Compound	Space group	Case	Functional	Calculated energy gap [eV]
ZrTiN2	P4/nmm	SL with (m, n) = (2, 2)	vdW-DF-cx	0.00